{"formula": "V2CSe2", "sg": "R-3m", "xc": "r2SCAN+rVV10", "average QTAIM atomic volume of V [Å³]": 8.3, "average QTAIM atomic volume of C [Å³]": 11.4, "average QTAIM atomic volume of Se [Å³]": 23.8}